First-principles data

Task: estimate the HSE06 on r2SCAN geometries result for a Ga atom (bonded to 5 O; 2.65 Å from the defect) at interstitial H (charge -1; as a hydroxyl; nearest metals In at 2.5 Å, Ga at 2.6 Å, In at 2.8 Å, In at 2.8 Å and Zn at 2.9 Å) in low-density amorphous InGaZnO4 (5.53 g/cm³) (remark: such values missed their lab check; a learned potential made the glass; it may ionize in a larger cell; metals trap two of the electrons, and in HSE06 such forms are almost never as stable as charge +1; the sign means little, as η is near 1).
Answer: C_Q(⁷¹Ga) 13.2 MHz

Q: What does rev-vdW-DF2 give for SiH3SiH2 adsorbed on Ru(0001) precovered with 5.9 O per nm² (1.02 nm² cell) (remark: an adsorbate has partly split)?
A: The q_Bader(ads) is 0.65 e, the ΔWF on adsorption is -0.60 eV and the highest harmonic wavenumber of the adsorbate is 2150 cm^-1.

Q: What does RPBE//PBE0-D3(BJ) give for the gas-phase reaction CH3N(CH3)CH2CHNCH3 → HN(CH3)2 + CH3NCCH2 (remark: not checked against measurements)?
A: The enthalpy change for the reaction at 298 K is 47.8 kJ/mol.

Q: What does r²SCAN give for tetragonal P42/nmc HfO2 with Si substituting 6.25% of the cations (lattice-matched to the polar phase's (111) plane under -3% biaxial strain, own minimum-energy orientation, cation disorder from a single Hf30Si2O64 SQS) (remark: not checked against measurements; the tetragonal cell is distorted, and is tetragonal only on average)?
A: The pseudocubic lattice parameter, shortest axis is 5.040 Å, the bpc (apc ≤ bpc ≤ cpc) is 5.098 Å and the longest pseudocubic lattice parameter is 5.240 Å.